First-principles data

NaLiS in P42/mmc, No. 131 was studied in PET-MAD-S 1.6 (machine-learned potential), where its frequency of the lowest Γ-point optical mode (negative values denote imaginary frequencies) equals 106.4 1/cm.